{"formula": "tetragonal Co₅Ge₂B(100)", "sg": "I4/mcm", "xc": "r2SCAN", "E_surf [J m⁻²]": 1.53}
{"formula": "pseudowollastonite-type SrGeO3", "sg": "C2/c", "xc": "r2SCAN", "electron density-of-states effective mass [m_0]": 0.45, "hole density-of-states effective mass [m_0]": 6.28, "minimum interband spacing to the next-higher band over near-edge electron states [eV]": 1.26, "lightest principal electron mass [m_0]": 0.45, "maximum directional electron effective mass [m_0]": 0.46, "energy of the lowest opposite-spin conduction state above the conduction band minimum [eV]": 0.00}
{"formula": "cubic TaKSb₂O₆", "sg": "Pa-3", "xc": "r2SCAN", "ρ_calc [g cm⁻³]": 5.48, "cohesive energy [eV atom⁻¹]": 5.21}
{"formula": "ω-zirconium(21-30)", "experiment": "Zr (P63/mmc): work function = 4 eV (approximate mid-value of reported values)", "xc": "r²SCAN+D4", "vacuum work function [eV]": 3.79}
{"formula": "hexagonal TaBeN₂(0001)", "sg": "P6₃mc", "xc": "r2SCAN", "E_surf [J m⁻²]": 1.60}
{"formula": "triclinic WAl₆O₁₂", "sg": "P1", "xc": "r2SCAN", "largest principal value of the r2SCAN BTE lattice thermal conductivity tensor at room temperature [W/mK]": 9.91}
{"formula": "orthorhombic Sc₈O₅N", "sg": "Pmmm", "xc": "r2SCAN", "ρ_calc [g cm⁻³]": 4.18, "signed distance to the hull of all other phases (positive above) [meV atom⁻¹]": 45, "density of states at the Fermi energy [per eV per atom]": 0.41}
{"formula": "cubic TcW₂Ti", "sg": "F-43m", "xc": "r2SCAN", "ρ_calc [g cm⁻³]": 13.90, "signed distance to the hull of all other phases (positive above) [meV atom⁻¹]": 75, "cohesive energy [eV atom⁻¹]": 6.95, "density of states at the Fermi energy [per eV per atom]": 0.47}
{"formula": "hexagonal Tl₄Os₇Pr₂₃", "sg": "P6₃mc", "xc": "r2SCAN", "remark": "4f levels left out", "calculated band-gap energy [eV]": 0.00}
{"formula": "trigonal LiNaKAs", "sg": "P-3m1", "xc": "r2SCAN", "total magnetic moment per atom [μB per atom]": 0.00}
{"formula": "HgAsP", "sg": "P41212", "xc": "r²SCAN+rVV10", "compression modulus [GPa]": 58}
{"formula": "monoclinic SnSbSe₂F", "sg": "P2₁/m", "xc": "HSE06+D3", "total magnetic moment per atom [μB per atom]": 0.00}
{"formula": "monoclinic MgCuNaSiS₄", "sg": "Pc", "xc": "r2SCAN", "max. k_t² [%]": 4.3, "largest d_33 over all crystal orientations [pC/N]": 11.1, "maximum longitudinal piezoelectric constant e_33 [C/m²]": 0.51, "maximum e31,f [C/m²]": 0.59, "maximum piezoelectric voltage constant g_33 [mV m/N]": 151.2, "max. harvester FoM e31,f²/ε [GPa]": 5.1}
{"formula": "tetragonal Ni₄La₅C₄", "sg": "I-4m2", "xc": "r2SCAN", "calculated band-gap energy [eV]": 0.00}
{"formula": "orthorhombic AuSbTe", "sg": "P2₁2₁2₁", "xc": "r²SCAN+rVV10", "ρ_calc [g cm⁻³]": 8.74, "signed distance to the hull of all other phases (positive above) [meV atom⁻¹]": 41, "cohesive energy [eV atom⁻¹]": 3.12}
{"formula": "monoclinic AlLu₃CaSiO₉", "sg": "P2₁/c", "xc": "HSE06", "calculated band-gap energy [eV]": 5.93}
{"formula": "rhombohedral FeMn₃Ge₄", "sg": "R3", "xc": "r2SCAN", "remark": "the magnetic order is undecided", "maximum local magnetic moment [μ_B]": 2.79, "spontaneous magnetization [T]": 1.01, "abs(P(E_F)) [%]": 7, "energy of the lowest non-ferromagnetic order relative to the ferromagnetic state [meV per magnetic atom]": 3}
{"formula": "tetragonal SnMgRb₂Te₄", "sg": "I-42m", "xc": "r²SCAN+rVV10", "total magnetic moment per atom [μB per atom]": 0.00}
{"formula": "tetragonal Be₂CaN₂", "sg": "I4/mcm", "case": "temperature: 300", "xc": "Boltzmann equation in r²SCAN", "orientationally averaged κ_lat at room temperature from r2SCAN [W/mK]": 15.7, "lattice contribution to the thermal conductivity along the least conducting axis at room temperature, calculated by solving the BTE with the r²SCAN functional [W/mK]": 8.09, "anisotropy factor κ_lat(max)/κ_lat(min) at room temperature from the BTE with the r2SCAN meta-GGA": 2.41, "average phonon broadening relative to mode frequency at room temperature from the BTE with the r2SCAN functional [%]": 1.14, "r2SCAN BTE coherent share of κ_lat at room temperature [%]": 2.94}
{"formula": "cubic Tm₆Ca₂CP₆", "sg": "Fm-3m", "xc": "a learned potential, Reuss's bound at 300 K, on a structure that the potential relaxed and DFT didn't", "Reuss-averaged bulk modulus B_R at room temperature (ML potential) [GPa]": 77.1}
{"formula": "KIO3", "sg": "R3c", "xc": "r2SCAN", "max. k_t² [%]": 46.7, "largest d_33 over all crystal orientations [pC/N]": 72.9, "maximum longitudinal piezoelectric constant e_33 [C/m²]": 1.35, "maximum e31,f [C/m²]": 0.58, "maximum piezoelectric voltage constant g_33 [mV m/N]": 434.1, "max. harvester FoM e31,f²/ε [GPa]": 2.2}
{"formula": "Ca3LaTa4C2N6", "sg": "R-3m", "xc": "r2SCAN", "ratio of the two largest principal plasma energies (smaller/larger)": 1, "solar absorptance α_s (flat surface) [%]": 56, "visible light transmittance of a film 10 nm thick [%]": 41, "plasmonic FOM (−Re ε/Im ε) at 633 nm": 0.00, "633 nm reflectivity [%]": 40, "polarised reflectance contrast ΔR at 633 nm [points]": 4}
{"formula": "rhombohedral Au₆Th₃Ba₃Sb₈", "sg": "R3", "case": "temperature: 300, bands: hse06, carriers: holes, doping: 19", "xc": "phonons at Γ and the response to a field (r²SCAN+rVV10)", "static dielectric constant used in AMSET": 31.0, "effective polar phonon energy [meV]": 11}
{"formula": "tetragonal ZnAgPSe₄", "sg": "I-4", "xc": "r²SCAN+rVV10", "V/N [Å³/atom]": 23.2}
{"formula": "Ni2Be6Si", "sg": "I41/amd", "case": "(116) surface, no spin", "xc": "r2SCAN", "vacuum work function [eV]": 4.43}
{"formula": "K2YO2", "sg": "P-3m1", "xc": "PBEsol", "smallest principal value of the phonon-limited resistivity tensor at room temperature [uOhm cm]": 2.25, "maximum-to-minimum directional resistivity ratio": 112.02, "phonon contribution to the electrical resistivity at 77 K (Ziman formula) [uOhm cm]": 0.41, "phonon-limited (1/ρ)(dρ/dT) at room temperature [% per K]": 0.404, "Drude scattering time τ at room temperature [fs]": 232.8, "DFT-PBEsol intraband plasma frequency [eV]": 2.50}
{"formula": "Sc7B8O3", "sg": "P-3m1", "xc": "r2SCAN", "formation energy [eV atom⁻¹]": -1.70}
{"formula": "Ti3Ta4W12Ru4Os4Sn3", "sg": "Amm2", "xc": "r²SCAN, with independent particles", "extinction coefficient k of the film at 248 nm": 2.87, "film refractive index at 248 nm": 2.84}
{"formula": "rhombohedral TlInSe₂ (thallium indium diselenide)", "sg": "R-3m", "xc": "strained cells' levels (r²SCAN, without spin-orbit coupling)", "electron deformation potential [eV]": 1.9}
{"formula": "tetragonal InCuMg₂", "sg": "P4/mmm", "case": "spin-orbit: if heavy", "xc": "r2SCAN", "r2SCAN resistivity of a square wire of width 8 nm at room temperature, including any spin-orbit correction [uOhm cm]": 12.2}
{"formula": "chalcopyrite beryllium silicon nitride", "case": "temperature: 300, grain: 20", "xc": "Boltzmann equation in r²SCAN", "r2SCAN BTE lattice thermal conductivity at room temperature, averaged over x, y and z [W/mK]": 179.46, "lattice contribution to the thermal conductivity along the least conducting axis at room temperature, calculated by solving the BTE with the r²SCAN functional [W/mK]": 166.64, "anisotropy factor κ_lat(max)/κ_lat(min) at room temperature from the BTE with the r2SCAN meta-GGA": 1.23, "average phonon broadening relative to mode frequency at room temperature from the BTE with the r2SCAN functional [%]": 0.15, "r2SCAN BTE coherent share of κ_lat at room temperature [%]": 0.35, "r²SCAN κ_l,avg at room temperature and grain size d = 20 nm [W/mK]": 26.5}
{"formula": "rhombohedral SnBi₃Ba₄O₁₂", "sg": "R-3", "xc": "r2SCAN", "V/N [Å³/atom]": 16.0}